Relaxed structures from a DFT study of a neutral Te atom on Si's site in clean Si(001)-2×1, calculated in a cell of four dimers

They can include metastable forms and reference structures, such as a clean host or a free molecule. Learned potentials proposed many of the starting structures, and made any amorphous part.

A slab (H16Si111Te), relaxed in r2SCAN+rVV10 with the first 32 atoms held:
128
Lattice="10.8716 0 0 0 10.8716 0 0 0 32.5" pbc="T T F"
H 3.276 0.558 6
H 8.711 0.558 6
H 4.878 2.16 6
H 10.314 2.16 6
H 0.558 3.276 6
H 5.994 3.276 6
H 2.16 4.878 6
H 7.596 4.878 6
H 3.276 5.994 6
H 8.711 5.994 6
H 4.878 7.596 6
H 10.314 7.596 6
H 0.558 8.711 6
H 5.994 8.711 6
H 2.16 10.314 6
H 7.596 10.314 6
Si 4.077 1.359 6.968
Si 9.513 1.359 6.968
Si 1.359 4.077 6.968
Si 6.795 4.077 6.968
Si 4.077 6.795 6.968
Si 9.513 6.795 6.968
Si 1.359 9.513 6.968
Si 6.795 9.513 6.968
Si 0 0 8.327
Si 5.436 0 8.327
Si 2.718 2.718 8.327
Si 8.154 2.718 8.327
Si 0 5.436 8.327
Si 5.436 5.436 8.327
Si 2.718 8.154 8.327
Si 8.154 8.154 8.327
Si 1.359 1.359 9.679
Si 6.795 1.359 9.688
Si 4.077 4.077 9.688
Si 9.514 4.076 9.679
Si 1.359 6.795 9.688
Si 6.794 6.796 9.679
Si 4.077 9.512 9.679
Si 9.513 9.513 9.688
Si 2.718 0 11.032
Si 8.154 0 11.05
Si 0 2.718 11.035
Si 5.436 2.718 11.049
Si 8.154 5.436 11.03
Si 0 8.154 11.049
Si 5.436 8.154 11.035
Si 2.718 5.436 11.05
Si 4.07 1.352 12.399
Si 9.52 1.364 12.401
Si 1.353 4.07 12.402
Si 6.803 4.085 12.397
Si 4.083 6.802 12.402
Si 9.504 6.787 12.397
Si 1.366 9.52 12.399
Si 6.788 9.507 12.401
Si 0.01 0.007 13.76
Si 2.707 2.704 13.759
Si 8.165 2.731 13.757
Si 5.447 5.444 13.757
Si 10.86 5.428 13.757
Si 8.142 8.14 13.757
Si 2.729 8.167 13.759
Si 5.425 10.864 13.76
Si 1.36 1.354 15.15
Si 6.794 1.367 15.085
Si 4.081 4.072 15.084
Si 9.517 4.076 15.147
Si 1.355 6.8 15.084
Si 6.791 6.796 15.147
Si 4.076 9.518 15.15
Si 9.514 9.505 15.085
Si 8.154 0 16.418
Si 5.431 2.714 16.442
Si 2.718 5.436 16.415
Si 0.005 8.158 16.443
Si 2.718 0 16.528
Si 0.003 2.715 16.52
Si 8.154 5.436 16.512
Si 5.433 8.156 16.52
Si 9.489 1.308 17.827
Si 1.414 4.099 17.824
Si 6.765 4.051 17.832
Si 4.021 6.772 17.824
Si 9.542 6.82 17.832
Si 6.819 9.563 17.827
Si 4.105 1.388 17.851
Si 1.331 9.483 17.852
Si 5.467 0.036 19.214
Si 8.078 2.628 19.173
Si 2.773 2.77 19.217
Si 5.356 5.383 19.171
Si 0.08 5.488 19.171
Si 2.663 8.102 19.218
Si 8.229 8.243 19.173
Si 10.84 10.835 19.214
Si 9.65 3.922 20.296
Si 6.659 6.949 20.297
Si 1.37 1.37 20.453
Si 4.066 9.502 20.454
Si 6.782 1.343 20.704
Si 4.082 4.095 20.71
Si 1.354 6.777 20.711
Si 9.525 9.528 20.705
Te 8.155 5.436 21.721
Si 2.718 0 21.775
Si 0.037 2.696 21.834
Si 5.399 8.176 21.834
Si 8.154 0 22.104
Si 5.438 2.724 22.109
Si 2.717 5.436 22.128
Si 10.869 8.148 22.111
Si 3.919 1.346 23.315
Si 9.498 1.523 23.347
Si 1.293 3.969 23.348
Si 4.142 6.903 23.347
Si 6.809 9.35 23.346
Si 1.516 9.527 23.314
Si 6.864 4.028 23.543
Si 9.445 6.843 23.546
Si 0.682 0.7 24.053
Si 4.754 10.173 24.054
Si 10.26 4.83 24.419
Si 6.045 6.04 24.417
Si 2.245 2.268 24.716
Si 3.191 8.604 24.714
Si 8.609 3.147 24.847
Si 7.695 7.722 24.843

A slab (H16Si111Te), relaxed in r2SCAN+rVV10 with the first 32 atoms held:
128
Lattice="10.8716 0 0 0 10.8716 0 0 0 32.5" pbc="T T F"
H 3.276 0.558 6
H 8.711 0.558 6
H 4.878 2.16 6
H 10.314 2.16 6
H 0.558 3.276 6
H 5.994 3.276 6
H 2.16 4.878 6
H 7.596 4.878 6
H 3.276 5.994 6
H 8.711 5.994 6
H 4.878 7.596 6
H 10.314 7.596 6
H 0.558 8.711 6
H 5.994 8.711 6
H 2.16 10.314 6
H 7.596 10.314 6
Si 4.077 1.359 6.968
Si 9.513 1.359 6.968
Si 1.359 4.077 6.968
Si 6.795 4.077 6.968
Si 4.077 6.795 6.968
Si 9.513 6.795 6.968
Si 1.359 9.513 6.968
Si 6.795 9.513 6.968
Si 0 0 8.327
Si 5.436 0 8.327
Si 2.718 2.718 8.327
Si 8.154 2.718 8.327
Si 0 5.436 8.327
Si 5.436 5.436 8.327
Si 2.718 8.154 8.327
Si 8.154 8.154 8.327
Si 1.359 1.359 9.681
Si 6.795 1.359 9.687
Si 4.076 4.076 9.684
Si 9.513 4.077 9.681
Si 1.359 6.795 9.687
Si 6.795 6.795 9.681
Si 4.077 9.513 9.681
Si 9.513 9.513 9.686
Si 2.718 0 11.037
Si 8.155 0 11.048
Si 0 2.718 11.037
Si 5.434 2.719 11.044
Si 2.719 5.434 11.044
Si 8.155 5.437 11.036
Si 0 8.155 11.048
Si 5.437 8.155 11.036
Si 4.073 1.356 12.399
Si 9.519 1.363 12.401
Si 1.356 4.073 12.399
Si 6.798 4.082 12.396
Si 4.082 6.798 12.396
Si 9.508 6.792 12.402
Si 1.364 9.519 12.401
Si 6.792 9.508 12.402
Si 0.01 0.01 13.762
Si 2.711 2.711 13.759
Si 8.156 2.724 13.753
Si 5.449 5.449 13.757
Si 10.866 5.429 13.757
Si 2.724 8.156 13.753
Si 8.15 8.15 13.764
Si 5.429 10.866 13.757
Si 1.362 1.362 15.145
Si 6.8 1.354 15.096
Si 4.081 4.081 15.088
Si 9.508 4.075 15.128
Si 1.354 6.8 15.096
Si 6.798 6.798 15.144
Si 4.075 9.508 15.128
Si 9.517 9.517 15.102
Si 5.44 2.723 16.435
Si 2.723 5.44 16.435
Si 8.159 0.004 16.455
Si 10.856 2.714 16.504
Si 8.171 5.446 16.506
Si 0.004 8.158 16.455
Si 5.446 8.17 16.506
Si 2.714 10.856 16.504
Si 4.133 1.347 17.807
Si 6.808 4.029 17.818
Si 1.346 4.134 17.807
Si 4.028 6.809 17.818
Si 9.492 1.332 17.854
Si 9.543 6.826 17.85
Si 1.333 9.491 17.854
Si 6.828 9.542 17.85
Si 2.587 2.588 19.033
Si 5.544 5.545 19.072
Si 5.491 0.043 19.219
Si 8.146 2.695 19.22
Si 0.043 5.491 19.221
Si 2.695 8.145 19.222
Si 8.197 8.195 19.213
Si 10.822 10.82 19.223
Si 1.325 1.326 20.508
Si 9.532 4.096 20.478
Si 6.825 6.825 20.517
Si 4.097 9.532 20.476
Si 6.85 1.349 20.673
Te 4.061 4.066 20.71
Si 1.349 6.85 20.675
Si 9.506 9.502 20.692
Si 2.752 0.015 21.81
Si 0.013 2.75 21.812
Si 8.183 5.445 21.813
Si 5.445 8.184 21.813
Si 0.001 8.175 22.109
Si 8.177 10.87 22.103
Si 5.636 2.586 22.277
Si 2.582 5.639 22.285
Si 9.677 1.382 23.331
Si 9.514 6.657 23.338
Si 6.662 9.515 23.333
Si 1.389 9.679 23.331
Si 4.076 1.193 23.369
Si 1.187 4.077 23.375
Si 6.842 4.28 23.379
Si 4.28 6.849 23.38
Si 2.045 2.046 24.079
Si 8.867 3.418 24.088
Si 7.474 7.474 24.083
Si 3.435 8.885 24.085
Si 0.469 0.467 24.774
Si 10.409 5.006 24.81
Si 5.908 5.909 24.844
Si 5.024 10.429 24.809

A slab (H16Si111Te), relaxed in r2SCAN+rVV10 with the first 32 atoms held:
128
Lattice="10.8716 0 0 0 10.8716 0 0 0 32.5" pbc="T T F"
H 3.276 0.558 6
H 8.711 0.558 6
H 4.878 2.16 6
H 10.314 2.16 6
H 0.558 3.276 6
H 5.994 3.276 6
H 2.16 4.878 6
H 7.596 4.878 6
H 3.276 5.994 6
H 8.711 5.994 6
H 4.878 7.596 6
H 10.314 7.596 6
H 0.558 8.711 6
H 5.994 8.711 6
H 2.16 10.314 6
H 7.596 10.314 6
Si 4.077 1.359 6.968
Si 9.513 1.359 6.968
Si 1.359 4.077 6.968
Si 6.795 4.077 6.968
Si 4.077 6.795 6.968
Si 9.513 6.795 6.968
Si 1.359 9.513 6.968
Si 6.795 9.513 6.968
Si 0 0 8.327
Si 5.436 0 8.327
Si 2.718 2.718 8.327
Si 8.154 2.718 8.327
Si 0 5.436 8.327
Si 5.436 5.436 8.327
Si 2.718 8.154 8.327
Si 8.154 8.154 8.327
Si 1.359 1.359 9.681
Si 6.795 1.359 9.687
Si 4.077 4.077 9.684
Si 9.512 4.077 9.681
Si 1.359 6.795 9.687
Si 6.795 6.795 9.681
Si 4.077 9.512 9.681
Si 9.513 9.513 9.686
Si 2.717 -0.001 11.036
Si 8.154 -0.001 11.048
Si -0.001 2.717 11.036
Si 5.435 2.719 11.044
Si 2.719 5.435 11.044
Si 8.153 5.436 11.037
Si -0.001 8.154 11.048
Si 5.436 8.153 11.037
Si 4.072 1.356 12.397
Si 9.518 1.362 12.402
Si 1.356 4.072 12.396
Si 6.798 4.081 12.399
Si 4.081 6.798 12.399
Si 9.506 6.79 12.401
Si 1.362 9.518 12.402
Si 6.79 9.506 12.401
Si 0.003 0.003 13.764
Si 2.705 2.705 13.757
Si 8.159 2.725 13.757
Si 5.443 5.443 13.759
Si 10.87 5.43 13.753
Si 8.144 8.144 13.762
Si 2.724 8.159 13.757
Si 5.43 10.87 13.753
Si 1.356 1.356 15.144
Si 6.8 1.354 15.096
Si 4.072 4.072 15.088
Si 9.517 4.079 15.128
Si 1.354 6.799 15.096
Si 6.792 6.792 15.144
Si 4.078 9.517 15.128
Si 9.508 9.508 15.102
Si 5.431 2.713 16.435
Si 2.714 5.431 16.435
Si 10.855 2.708 16.506
Si 8.169 5.439 16.504
Si 5.439 8.169 16.504
Si 10.867 8.15 16.455
Si 2.707 10.855 16.506
Si 8.151 10.867 16.455
Si 4.125 1.345 17.818
Si 6.807 4.02 17.807
Si 1.345 4.126 17.818
Si 4.02 6.808 17.807
Si 9.483 1.326 17.851
Si 9.533 6.821 17.854
Si 1.326 9.484 17.851
Si 6.821 9.534 17.854
Si 5.566 5.566 19.032
Si 2.609 2.609 19.071
Si 5.459 0.008 19.22
Si 8.111 2.662 19.22
Si 0.008 5.459 19.22
Si 2.662 8.112 19.221
Si 8.204 8.204 19.223
Si 10.829 10.83 19.216
Si 1.331 1.328 20.517
Si 9.494 4.057 20.476
Si 6.829 6.826 20.507
Si 4.059 9.493 20.478
Si 6.806 1.302 20.674
Te 4.089 4.089 20.709
Si 1.302 6.806 20.674
Si 9.521 9.521 20.693
Si 10.844 2.71 21.812
Si 8.141 5.402 21.809
Si 5.405 8.138 21.811
Si 2.713 10.842 21.814
Si 10.847 8.153 22.108
Si 8.154 10.848 22.108
Si 5.571 2.515 22.28
Si 2.515 5.57 22.279
Si 9.511 1.497 23.333
Si 9.343 6.768 23.335
Si 6.769 9.344 23.333
Si 1.494 9.513 23.334
Si 3.878 1.31 23.381
Si 1.307 3.878 23.381
Si 6.965 4.076 23.37
Si 4.075 6.965 23.371
Si 0.684 0.686 24.075
Si 10.146 4.727 24.087
Si 6.106 6.107 24.073
Si 4.73 10.152 24.09
Si 2.247 2.249 24.844
Si 8.604 3.136 24.81
Si 7.68 7.68 24.78
Si 3.139 8.608 24.808

A slab (H16Si111Te), relaxed in r2SCAN+rVV10 with the first 32 atoms held:
128
Lattice="10.8716 0 0 0 10.8716 0 0 0 32.5" pbc="T T F"
H 3.276 0.558 6
H 8.711 0.558 6
H 4.878 2.16 6
H 10.314 2.16 6
H 0.558 3.276 6
H 5.994 3.276 6
H 2.16 4.878 6
H 7.596 4.878 6
H 3.276 5.994 6
H 8.711 5.994 6
H 4.878 7.596 6
H 10.314 7.596 6
H 0.558 8.711 6
H 5.994 8.711 6
H 2.16 10.314 6
H 7.596 10.314 6
Si 4.077 1.359 6.968
Si 9.513 1.359 6.968
Si 1.359 4.077 6.968
Si 6.795 4.077 6.968
Si 4.077 6.795 6.968
Si 9.513 6.795 6.968
Si 1.359 9.513 6.968
Si 6.795 9.513 6.968
Si 0 0 8.327
Si 5.436 0 8.327
Si 2.718 2.718 8.327
Si 8.154 2.718 8.327
Si 0 5.436 8.327
Si 5.436 5.436 8.327
Si 2.718 8.154 8.327
Si 8.154 8.154 8.327
Si 1.359 1.359 9.678
Si 6.795 1.359 9.689
Si 4.077 4.077 9.687
Si 9.513 4.077 9.681
Si 1.359 6.795 9.689
Si 6.795 6.795 9.677
Si 4.077 9.513 9.681
Si 9.513 9.513 9.687
Si 2.716 0.002 11.033
Si 8.155 -0.001 11.05
Si 0.002 2.716 11.033
Si 5.435 2.718 11.049
Si 2.718 5.435 11.049
Si 8.152 5.438 11.033
Si -0.001 8.155 11.05
Si 5.438 8.152 11.033
Si 4.067 1.355 12.4
Si 9.522 1.363 12.4
Si 1.355 4.067 12.4
Si 6.799 4.086 12.399
Si 4.086 6.799 12.399
Si 9.503 6.79 12.399
Si 1.363 9.522 12.4
Si 6.79 9.503 12.399
Si 0.01 0.01 13.767
Si 2.709 2.709 13.766
Si 8.165 2.729 13.75
Si 5.443 5.443 13.766
Si 10.859 5.423 13.75
Si 8.146 8.146 13.765
Si 2.729 8.165 13.75
Si 5.423 10.859 13.75
Si 6.794 1.359 15.07
Si 4.076 4.076 15.103
Si 9.513 4.074 15.14
Si 1.359 6.794 15.07
Si 4.074 9.513 15.14
Si 9.514 9.514 15.101
Si 1.36 1.36 15.156
Si 6.795 6.795 15.15
Si 8.144 0.013 16.431
Si 5.445 2.704 16.433
Si 2.704 5.445 16.433
Si 0.013 8.144 16.431
Si 10.867 2.723 16.521
Si 8.158 5.431 16.514
Si 5.431 8.158 16.514
Si 2.723 10.867 16.521
Si 9.468 1.34 17.836
Si 4.124 1.374 17.839
Si 6.784 4.027 17.83
Si 1.374 4.124 17.839
Si 4.026 6.784 17.83
Si 9.562 6.806 17.828
Si 1.34 9.468 17.836
Si 6.806 9.562 17.828
Si 5.345 5.345 19.123
Si 8.242 8.242 19.118
Si 5.489 0.044 19.239
Si 8.115 2.679 19.233
Si 2.77 2.77 19.157
Si 0.044 5.489 19.239
Si 2.679 8.115 19.234
Si 10.814 10.813 19.16
Si 1.358 1.358 20.338
Si 9.572 4.026 20.466
Si 4.026 9.573 20.467
Te 6.793 6.793 20.604
Si 6.808 1.361 20.717
Si 4.071 4.071 20.66
Si 1.361 6.808 20.717
Si 9.507 9.507 20.665
Si 2.627 0.047 21.704
Si 0.046 2.627 21.703
Si 5.449 2.758 22.08
Si 2.758 5.449 22.08
Si 10.851 8.167 22.097
Si 8.167 10.85 22.097
Si 8.589 4.977 22.319
Si 4.977 8.589 22.32
Si 3.987 1.281 23.208
Si 1.281 3.986 23.207
Si 9.714 1.35 23.26
Si 1.35 9.714 23.26
Si 6.694 4.24 23.476
Si 4.24 6.694 23.476
Si 9.368 6.875 23.45
Si 6.876 9.368 23.45
Si 1.947 1.946 24.077
Si 8.674 3.238 24.182
Si 3.238 8.675 24.182
Si 10.272 4.878 24.273
Si 4.879 10.272 24.274
Si 0.38 0.38 24.81
Si 7.598 7.597 24.753
Si 5.907 5.907 24.925

A slab (H16Si111Te), relaxed in r2SCAN+rVV10 with the first 32 atoms held:
128
Lattice="10.8716 0 0 0 10.8716 0 0 0 32.5" pbc="T T F"
H 3.276 0.558 6
H 8.711 0.558 6
H 4.878 2.16 6
H 10.314 2.16 6
H 0.558 3.276 6
H 5.994 3.276 6
H 2.16 4.878 6
H 7.596 4.878 6
H 3.276 5.994 6
H 8.711 5.994 6
H 4.878 7.596 6
H 10.314 7.596 6
H 0.558 8.711 6
H 5.994 8.711 6
H 2.16 10.314 6
H 7.596 10.314 6
Si 4.077 1.359 6.968
Si 9.513 1.359 6.968
Si 1.359 4.077 6.968
Si 6.795 4.077 6.968
Si 4.077 6.795 6.968
Si 9.513 6.795 6.968
Si 1.359 9.513 6.968
Si 6.795 9.513 6.968
Si 0 0 8.327
Si 5.436 0 8.327
Si 2.718 2.718 8.327
Si 8.154 2.718 8.327
Si 0 5.436 8.327
Si 5.436 5.436 8.327
Si 2.718 8.154 8.327
Si 8.154 8.154 8.327
Si 1.359 1.359 9.678
Si 6.795 1.359 9.689
Si 4.077 4.077 9.687
Si 9.513 4.077 9.681
Si 1.359 6.795 9.689
Si 6.795 6.795 9.677
Si 4.077 9.513 9.681
Si 9.513 9.513 9.687
Si 2.716 0.002 11.033
Si 8.155 -0.001 11.049
Si 0.002 2.716 11.033
Si 5.434 2.719 11.05
Si 2.718 5.434 11.05
Si 8.151 5.438 11.033
Si -0.001 8.155 11.049
Si 5.438 8.152 11.033
Si 4.067 1.355 12.4
Si 9.522 1.363 12.399
Si 1.355 4.067 12.4
Si 6.799 4.086 12.399
Si 4.086 6.799 12.399
Si 9.503 6.791 12.399
Si 1.363 9.522 12.399
Si 6.79 9.503 12.399
Si 8.166 2.73 13.75
Si 10.86 5.424 13.75
Si 2.73 8.166 13.75
Si 5.424 10.86 13.75
Si 0.008 0.008 13.766
Si 2.707 2.707 13.767
Si 5.443 5.443 13.765
Si 8.145 8.145 13.766
Si 6.795 1.359 15.069
Si 4.075 4.075 15.101
Si 9.515 4.075 15.14
Si 1.359 6.795 15.069
Si 4.075 9.515 15.14
Si 9.512 9.513 15.102
Si 1.357 1.357 15.156
Si 6.794 6.794 15.151
Si 8.143 0.014 16.432
Si 5.445 2.703 16.43
Si 2.703 5.445 16.43
Si 0.013 8.144 16.432
Si 10.866 2.722 16.521
Si 8.158 5.43 16.514
Si 5.43 8.158 16.514
Si 2.722 10.866 16.521
Si 9.464 1.343 17.838
Si 4.122 1.377 17.835
Si 6.783 4.026 17.828
Si 1.377 4.121 17.835
Si 4.026 6.783 17.828
Si 9.563 6.804 17.829
Si 1.343 9.464 17.839
Si 6.804 9.563 17.829
Si 5.347 5.347 19.116
Si 8.245 8.245 19.12
Si 5.473 0.038 19.234
Si 8.1 2.673 19.24
Si 2.776 2.775 19.159
Si 0.039 5.474 19.234
Si 2.672 8.101 19.24
Si 10.818 10.818 19.155
Si 1.359 1.359 20.334
Si 9.564 4.015 20.466
Si 4.014 9.564 20.467
Te 6.796 6.796 20.599
Si 6.781 1.356 20.718
Si 4.082 4.082 20.664
Si 1.355 6.782 20.717
Si 9.518 9.518 20.658
Si 2.667 0.092 21.704
Si 0.092 2.669 21.704
Si 5.419 2.737 22.097
Si 2.738 5.42 22.096
Si 10.828 8.139 22.08
Si 8.138 10.828 22.08
Si 8.609 5.002 22.314
Si 5.001 8.61 22.316
Si 9.603 1.433 23.207
Si 1.434 9.602 23.208
Si 3.87 1.368 23.262
Si 1.369 3.872 23.262
Si 6.715 4.217 23.449
Si 4.218 6.714 23.449
Si 9.341 6.897 23.473
Si 6.895 9.343 23.474
Si 0.776 0.774 24.075
Si 10.351 4.918 24.177
Si 4.915 10.35 24.178
Si 8.716 3.319 24.267
Si 3.319 8.713 24.27
Si 6.005 6.004 24.732
Si 2.34 2.341 24.82
Si 7.692 7.694 24.944

A slab (H16Si111Te), relaxed in r2SCAN+rVV10 with the first 32 atoms held:
128
Lattice="10.8716 0 0 0 10.8716 0 0 0 32.5" pbc="T T F"
H 3.276 0.558 6
H 8.711 0.558 6
H 4.878 2.16 6
H 10.314 2.16 6
H 0.558 3.276 6
H 5.994 3.276 6
H 2.16 4.878 6
H 7.596 4.878 6
H 3.276 5.994 6
H 8.711 5.994 6
H 4.878 7.596 6
H 10.314 7.596 6
H 0.558 8.711 6
H 5.994 8.711 6
H 2.16 10.314 6
H 7.596 10.314 6
Si 4.077 1.359 6.968
Si 9.513 1.359 6.968
Si 1.359 4.077 6.968
Si 6.795 4.077 6.968
Si 4.077 6.795 6.968
Si 9.513 6.795 6.968
Si 1.359 9.513 6.968
Si 6.795 9.513 6.968
Si 0 0 8.327
Si 5.436 0 8.327
Si 2.718 2.718 8.327
Si 8.154 2.718 8.327
Si 0 5.436 8.327
Si 5.436 5.436 8.327
Si 2.718 8.154 8.327
Si 8.154 8.154 8.327
Si 1.358 1.358 9.681
Si 6.795 1.361 9.686
Si 4.08 4.077 9.686
Si 9.51 4.077 9.679
Si 1.36 6.796 9.689
Si 6.794 6.793 9.679
Si 4.075 9.512 9.681
Si 9.514 9.513 9.689
Si 8.156 0.007 11.045
Si 5.434 2.716 11.05
Si 10.865 2.716 11.032
Si 2.726 5.438 11.045
Si 8.155 5.438 11.036
Si 5.433 8.148 11.032
Si 2.715 10.87 11.038
Si 0.001 8.155 11.052
Si 4.069 1.352 12.4
Si 9.52 1.364 12.405
Si 1.355 4.071 12.381
Si 6.8 4.083 12.398
Si 4.081 6.802 12.406
Si 9.507 6.79 12.4
Si 1.364 9.518 12.409
Si 6.788 9.508 12.382
Si 2.694 2.703 13.749
Si 0.007 5.431 13.745
Si 8.151 8.163 13.747
Si 5.417 10.845 13.749
Si 0.008 0.012 13.77
Si 8.158 2.728 13.761
Si 5.449 5.444 13.761
Si 2.725 8.159 13.77
Si 6.807 1.322 15.069
Si 4.038 4.098 15.068
Si 9.553 4.057 15.117
Si 1.355 6.794 15.102
Si 6.781 6.837 15.121
Si 9.511 9.517 15.101
Si 1.36 1.358 15.155
Si 4.072 9.509 15.156
Si 5.25 2.538 16.309
Si 8.341 5.617 16.372
Si 0.004 8.164 16.449
Si 0.007 2.716 16.533
Si 2.705 5.434 16.462
Si 5.433 8.159 16.536
Si 2.705 10.859 16.529
Si 8.148 10.863 16.46
Si 9.51 1.303 17.837
Te 6.757 4.045 17.842
Si 4.014 6.797 17.842
Si 4.059 1.344 17.892
Si 1.382 4.101 17.862
Si 9.582 6.866 17.892
Si 1.324 9.485 17.855
Si 6.817 9.538 17.861
Si 5.48 0.034 19.229
Si 2.726 2.742 19.229
Si 0.06 5.483 19.231
Si 2.673 8.138 19.231
Si 8.176 8.192 19.226
Si 10.824 10.811 19.233
Si 8.277 2.551 19.388
Si 5.234 5.539 19.399
Si 1.334 1.344 20.484
Si 9.55 4.121 20.522
Si 6.805 6.818 20.525
Si 4.075 9.525 20.481
Si 6.778 1.337 20.736
Si 4.012 4.03 20.743
Si 1.37 6.812 20.703
Si 9.491 9.495 20.701
Si 0 2.703 21.831
Si 8.137 5.429 21.836
Si 5.412 8.168 21.826
Si 2.706 10.87 21.805
Si 5.425 2.711 22.12
Si 2.689 5.437 22.12
Si 10.859 8.148 22.099
Si 8.149 10.849 22.12
Si 4.051 1.2 23.337
Si 9.646 1.359 23.344
Si 6.787 4.218 23.345
Si 9.496 6.647 23.347
Si 4.211 6.798 23.34
Si 1.353 9.66 23.325
Si 1.187 4.073 23.359
Si 6.627 9.505 23.351
Si 2.006 2.021 24.045
Si 7.441 7.451 24.042
Si 3.396 8.845 24.045
Si 8.834 3.405 24.055
Si 0.447 0.448 24.775
Si 10.39 4.977 24.796
Si 5.875 5.887 24.78
Si 4.957 10.413 24.787

A slab (H16Si111Te), relaxed in r2SCAN+rVV10 with the first 32 atoms held:
128
Lattice="10.8716 0 0 0 10.8716 0 0 0 32.5" pbc="T T F"
H 3.276 0.558 6
H 8.711 0.558 6
H 4.878 2.16 6
H 10.314 2.16 6
H 0.558 3.276 6
H 5.994 3.276 6
H 2.16 4.878 6
H 7.596 4.878 6
H 3.276 5.994 6
H 8.711 5.994 6
H 4.878 7.596 6
H 10.314 7.596 6
H 0.558 8.711 6
H 5.994 8.711 6
H 2.16 10.314 6
H 7.596 10.314 6
Si 4.077 1.359 6.968
Si 9.513 1.359 6.968
Si 1.359 4.077 6.968
Si 6.795 4.077 6.968
Si 4.077 6.795 6.968
Si 9.513 6.795 6.968
Si 1.359 9.513 6.968
Si 6.795 9.513 6.968
Si 0 0 8.327
Si 5.436 0 8.327
Si 2.718 2.718 8.327
Si 8.154 2.718 8.327
Si 0 5.436 8.327
Si 5.436 5.436 8.327
Si 2.718 8.154 8.327
Si 8.154 8.154 8.327
Si 1.359 1.357 9.681
Si 6.795 1.362 9.686
Si 4.079 4.077 9.686
Si 9.511 4.076 9.679
Si 1.36 6.796 9.689
Si 6.795 6.793 9.679
Si 4.076 9.512 9.681
Si 9.514 9.513 9.689
Si 8.156 0.008 11.045
Si 5.434 2.716 11.05
Si 10.866 2.715 11.032
Si 2.725 5.438 11.045
Si 8.156 5.437 11.036
Si 5.434 8.148 11.032
Si 2.716 10.869 11.038
Si 0.001 8.155 11.052
Si 4.069 1.352 12.401
Si 9.52 1.363 12.406
Si 1.355 4.07 12.382
Si 6.8 4.082 12.399
Si 4.081 6.802 12.405
Si 9.508 6.789 12.4
Si 1.364 9.517 12.409
Si 6.789 9.509 12.381
Si 2.691 2.7 13.75
Si 0.009 5.432 13.747
Si 8.149 8.161 13.745
Si 5.421 10.847 13.749
Si 0.006 0.007 13.771
Si 8.162 2.73 13.761
Si 5.446 5.44 13.761
Si 2.729 8.162 13.77
Si 6.816 1.32 15.069
Si 4.039 4.09 15.07
Si 9.555 4.062 15.121
Si 1.363 6.793 15.101
Si 6.775 6.835 15.118
Si 9.512 9.509 15.102
Si 1.355 1.354 15.156
Si 4.076 9.514 15.155
Si 5.256 2.532 16.309
Si 8.336 5.623 16.37
Si 0.005 2.714 16.537
Si 2.709 5.43 16.461
Si 0.01 8.158 16.45
Si 5.434 8.16 16.534
Si 2.705 10.859 16.529
Si 8.152 10.858 16.462
Si 9.516 1.294 17.843
Te 6.763 4.039 17.843
Si 4.02 6.792 17.838
Si 4.062 1.341 17.893
Si 1.384 4.099 17.862
Si 9.583 6.862 17.893
Si 1.332 9.477 17.857
Si 6.819 9.535 17.863
Si 5.46 0.007 19.229
Si 2.751 2.762 19.23
Si 0.038 5.457 19.228
Si 2.657 8.106 19.236
Si 8.201 8.211 19.232
Si 10.856 10.824 19.232
Si 8.26 2.513 19.401
Si 5.268 5.557 19.389
Si 1.371 1.356 20.482
Si 9.537 4.086 20.526
Si 6.838 6.83 20.523
Si 4.063 9.488 20.485
Si 6.747 1.293 20.744
Si 4.052 4.06 20.738
Si 1.341 6.772 20.704
Si 9.531 9.52 20.704
Si 0.013 2.693 21.827
Si 8.147 5.418 21.835
Si 5.422 8.153 21.831
Si 2.718 10.861 21.805
Si 5.427 2.707 22.119
Si 2.694 5.431 22.124
Si 10.867 8.139 22.103
Si 8.155 10.84 22.119
Si 3.919 1.335 23.339
Si 9.515 1.49 23.339
Si 6.933 4.07 23.342
Si 9.364 6.774 23.349
Si 4.077 6.929 23.347
Si 1.508 9.508 23.326
Si 1.348 3.906 23.354
Si 6.793 9.338 23.36
Si 0.692 0.679 24.045
Si 10.16 4.714 24.043
Si 6.121 6.115 24.058
Si 4.747 10.166 24.05
Si 2.259 2.239 24.791
Si 8.595 3.149 24.78
Si 7.694 7.67 24.797
Si 3.173 8.608 24.772
